Calculated properties

| Crystal | Symmetry | Theory | Ratio of the lattice thermal conductivity in r2SCAN at 300 K in the best direction to that in the worst | Lattice thermal conductivity in r2SCAN at 300 K in the worst direction [W/(m K)] | Mean width of the phonons, as a share of their frequency, in r2SCAN at 300 K [%] | Mean lattice thermal conductivity at 300 K by the Boltzmann equation in r2SCAN [W/(m K)] |
|---|---|---|---|---|---|---|
| CdMg₅S₆ | C2/m | Boltzmann equation in r²SCAN | 1.16 | 4.18 | 2.4 | 4.45 |